Calculated properties

the reaction SiFCH3* → CH3* + SiF* on Si-terminated CoSi2(111)
functional: r2SCAN+rVV10//rev-vdW-DF2
remark: not checked against measurements
ΔEr (each adsorbed species calculated separately): -0.05 eV

a single Ru adatom on Cu(100) with Pt in a quarter of its top layer
functional: transition-state theory on PBEsol with r2SCAN+rVV10's prefactor
remark: not checked against measurements; the adatom is metastable, as it's lower once it enters or rearranges the surface; the added element's arrangement is assumed; the prefactor is assumed, and may be tenfold off
atomic exchange rate per path, adatom with surface atom, at 25 °C: 2.8 s⁻¹
atomic exchange rate per path, adatom with surface atom, at 100 °C: 770 s⁻¹
atomic exchange rate per path, adatom with surface atom, at 250 °C: 470000 s⁻¹
atomic exchange rate per path, adatom with surface atom, at 400 °C: 1.6e+07 s⁻¹

gas-phase reaction AlH(CH3)2 → AlH(CH2) + CH4
functional: RPBE//PBE0-D3(BJ)
remark: the same calculation in ωB97M-V missed its lab check on main-group barriers
ΔH‡_298 (single step): 292.2 kJ/mol

the gas-phase reaction Ag(NH2) → Ag + NH2
functional: a collision-limit estimate on r2SCAN-D4//PBE0-D3(BJ)
remark: not checked against measurements
log₁₀ of the upper-bound high-pressure-limit rate coefficient in s⁻¹ at 200 °C: -3.8
log₁₀ of the upper-bound high-pressure-limit rate coefficient in s⁻¹ at 300 °C: -0.4
log₁₀ of the upper-bound high-pressure-limit rate coefficient in s⁻¹ at 400 °C: 1.9

NH2NH on the (111) surface of rhodium precovered with 6.0 chlorine atoms per nm², surface cell area 1.01 nm²
functional: rev-vdW-DF2
net Bader charge of the adsorbate: -0.06 e
Δφ on adsorption: -0.28 eV
harmonic ν_max of the adsorbate: 3330 cm⁻¹

TiOBr2 → TiOBr + Br (gas phase)
functional: ωB97M-V//ωB97X-D3(BJ)
remark: not checked against measurements; unsure, as CCSD(T) disagrees
D_0: 3.60 eV

Zr(NMe2)4 adsorbed on fluorinated monoclinic HfO2(-111), with 18.3 F per nm², non-dissociative adsorption, θ = 0.76 nm⁻²
functional: ωB97M-V//r2SCAN+rVV10
remark: not checked against measurements; the surface is metastable, as it has a lower form; a bond of the surface opens
Ead (negative values indicate attraction to the surface): -2.93 eV

Si (silicon), H_i-Al_Si complex, charge 0, Cs symmetry, atom: the defect's Al, with 1 H and 3 Si as neighbours
functional: r2SCAN meta-GGA
Einstein frequency along the stiffest axis (all other atoms fixed): 375 cm⁻¹
Einstein-oscillator wavenumber ν̃_E for one atom vibrating along its second-stiffest axis in an otherwise rigid lattice: 371 cm⁻¹
lowest principal Einstein frequency of the atom with the rest of the lattice held fixed: 274 cm⁻¹

SiI2* dissociation into SiI* and I* on Si-terminated C54 TiSi2(111) with 17.6 Si adatoms per nm², surface cell area 1.36 nm²
functional: RPBE//rev-vdW-DF2
remark: the layer has a lower arrangement that the search missed; the surface itself rearranges; the layer rearranges into a lower form than its reference; the search may have missed a lower arrangement of the layer; the clean surface's value is doubtful
transition-state destabilization relative to the clean surface, both energies referenced to the gas (positive = less stable): -0.58 eV

gaseous Sb(CF3), name: (trifluoromethyl)antimony
functional: binary-encounter-Bethe (BEB) theory on Hartree-Fock orbitals with an ωB97M-V threshold
remark: not checked against measurements
rate coefficient for ionization by electron impact (Maxwell–Boltzmann distribution, k_BT_e = 2 eV): 4e-16 m³/s
rate coefficient for ionization by electron impact (Maxwell–Boltzmann distribution, k_BT_e = 3 eV): 2.5e-15 m³/s
rate coefficient for ionization by electron impact (Maxwell–Boltzmann distribution, k_BT_e = 5 eV): 1.3e-14 m³/s
rate coefficient for ionization by electron impact (Maxwell–Boltzmann distribution, k_BT_e = 10 eV): 5.8e-14 m³/s

interstitial O atom in a stack of orthorhombic Hf0.5Zr0.5O2 sandwiched between W(001) electrodes, interface 2, 1.6 Å from the electrode's surface plane, 7.5×10¹³ /cm²
functional: LAK
remark: one site in one model; not checked against measurements
formation energy at the metal gate Fermi level, chemical potential from O2 molecules: -4.91 eV

Ti (titanium) (space group No. 194), H bound to a monovacancy, H coordinated by 5 Ti
functional: r2SCAN+rVV10 on rescaled r2SCAN geometries
Eb of interstitial H to the vacancy (no ZPE, Eb > 0 for attraction): 0.28 eV
energy released when the vacancy captures an interstitial H atom (positive if exothermic, with r²SCAN zero-point correction): 0.27 eV

NbC (niobium carbide) (space group No. 225), Al diffusing interstitially
functional: HSE06 on r2SCAN geometries
remark: not checked against measurements; a hybrid on so coarse a k-mesh is unreliable in a metal
activation energy for migration in three dimensions: 2.44 eV

amorphous In-Ga-Zn oxide (In:Ga:Zn = 1:3:2), O atom (bonded to 2 In and 1 Ga; 2.75 Å from the defect) at an O vacancy holding one H (charge -1; as H on metal; the missing O was bonded to 2 In and 1 Ga; nearest metals In at 1.4 Å, In at 1.8 Å, Ga at 2.3 Å, Zn at 3.4 Å and Zn at 3.4 Å)
functional: r2SCAN meta-GGA
remark: not checked against measurements; a learned potential made the glass; metals trap two of the electrons, and in HSE06 such forms are almost never as stable as charge +1; without the cell's charged background, about 0.2 eV higher per unit of positive charge; with the core hole its sign may differ
initial-state O 1s core-level binding energy shift relative to the O average in the defect-free film: -0.38 eV
O 1s binding energy shift in the initial-state approximation, relative to the same atom without the defect: 0.20 eV

InGaZnO4 (amorphous, quench rate = 270 K/ps), In atom (bonded to 5 O; 3.94 Å from the defect) at an O vacancy holding two H (charge 0; as two H on metals; the missing O was bonded to 3 Zn; nearest metals Zn at 1.6 Å, Zn at 2.1 Å, Zn at 2.3 Å, Zn at 3.1 Å and In at 3.7 Å)
functional: LAK on r2SCAN geometries
remark: such values missed their lab check, which had only other elements; a learned potential made the glass
¹¹⁵In nuclear quadrupole coupling constant (C_Q): 282 MHz

SiO2(101) (α-cristobalite, 4.9 single silanols/nm²), band of the Hf-O stretch of O bonded to Hf and Si (mixed with the O-Si stretch of SiH3 bonded to O; one mode per cell) at the reacting site after the step Hf-O-H* + SiH3(NiPr2) → Hf-O-SiH3* + HNiPr2 (earlier: HfCl4 binds at O-H and loses Cl as HCl, then H2O replaces the grafted group's Cl with OH, releasing HCl (three times)), cell area 1.6 nm²
functional: r2SCAN+rVV10
remark: not checked against measurements; the product may have lower forms; less sure, as it couples to atoms that were held
infrared intensity per cell for polarization perpendicular to the surface: 47 km/mol

oxygen vacancy with incorporated hydrogen near the interface between amorphous HfO2 and the amorphous InGa3Zn2O8 beneath it, depth in a-HfO2 = 0.2 Å, relative to interface 1
functional: r2SCAN meta-GGA
remark: one site in one model; the passivant doesn't stay bonded at the defect; its depth differs with its charge; this method missed its lab check
bond length O-H (q = +3): 1.008 angstrom
ωe of the O-H stretch, charge state +3: 2798 cm⁻¹
anharmonically corrected O-H stretching frequency, q = +3: 2270 cm⁻¹
harmonic vibrational frequency of the O-D stretch, charge +3: 2037 cm⁻¹
ν_anh(O-D), charge +3: 1764 cm⁻¹

a-Si3N4 with an areal density of 4.3 per nm² for NH2 and 4.3 per nm² for NH, reaction N-H* + MoCl5 → N-MoCl4* + HCl at a full inhibitor layer of acetylacetone (enol) (bound by Hacac + NH2* → C5H7O2* + NH3; 3.4 per nm²), lateral cell area 1.16 nm², under 10 Pa of gas
functional: transition-state theory on optB88-vdW//r2SCAN+rVV10
remark: not checked against measurements; from a constrained structure, not a true saddle; its edge-sharing tetrahedra may be unusually reactive; one patch of a glass that a learned potential made; the slab has a lower form; with estimated vibrations
lg(k/s⁻¹) for the reaction starting from the adsorbed state, 400 °C: -34.1

Gd-substituted polar orthorhombic ZrO2 with Gd on 6.25% of cation sites and 1.56% of the O sites vacant to compensate it, (001)-oriented film, ε = -3% (biaxial), one Zr30Gd2O63 special quasirandom structure, monodomain, x1 along the long cell axis, x3 along P referenced to fluorite
functional: r2SCAN+rVV10
remark: not checked against measurements; functionals disagree widely
piezoelectric charge constant d33,f of a clamped film, perpendicular to the film plane: 0.48 pm/V

product complex for the gas-phase ligand-exchange reaction MoO2Br2 + SiH(CH3)3 → MoH(O)2Br + SiBr(CH3)3, spin multiplicity 1
functional: ωB97M-V//ωB97X-D3(BJ)
remark: not checked against measurements
H_rel (298 K, separated reactants as zero): -9.3 kJ/mol

isolated neutral Cr–Bi diatomic system, lowest electronic state obtained, classical binary collision, repulsive part of the potential only, energy in the centre-of-mass frame
functional: scalar-relativistic LDA
remark: not checked against measurements
momentum transfer cross-section σmt at a collision energy of 100 eV: 4.93 Å²
momentum transfer cross-section σmt at a collision energy of 300 eV: 3.06 Å²
momentum transfer cross-section σmt at a collision energy of 1000 eV: 1.66 Å²
momentum transfer cross-section σmt at a collision energy of 3000 eV: 0.900 Å²

second transition state in the aqueous cleavage of the Si-C bond of Si(OH)3-CH2SiH3 (a cluster model of SiC or SiCO) by HF, 4 further explicit waters, etchant at 1 mol/L, dissociative path; at this point: Si-F forms and 2 H transfers
functional: B3LYP-D4/C-PCM
length of the Si–C bond to the leaving group: 3.815 angstrom
magnitude of the imaginary wavenumber: 90 cm⁻¹
d(Si–F) of the forming bond: 2.784 angstrom
angle θ between the incipient bond and the bond to the leaving group (LG): 137 degrees

NiI2 adsorbed on Ni(111)
functional: detailed balance with unit sticking on rev-vdW-DF2
remark: this method missed its lab check on binding energies
log10 k_des(200 °C) in s⁻¹: -26.2
log10 k_des(300 °C) in s⁻¹: -18.7
log10 k_des(400 °C) in s⁻¹: -13.4

Mo3Al (space group No. 223), unsupported (100) film with a thickness of 0.19 nm, made, 1 atomic layer, both faces Al/Mo-terminated, 300 K, current along the less conductive in-plane <100> axis
functional: r2SCAN meta-GGA
remark: not checked against measurements; magnetic here, unlike the bulk, perhaps spuriously; functionals differ widely on its moments
ballistic conductance per unit width: 1.67 G₀/nm
specific ballistic conductance Gb/A: 0.695 ×10¹⁵ S/m²
ballistic conductance per unit area relative to bulk: 1.21
electrical conductivity normalized to the bulk value for the same constant relaxation time: 1.10
percentage of ballistic conductance from the spin channel that dominates transport: 50 %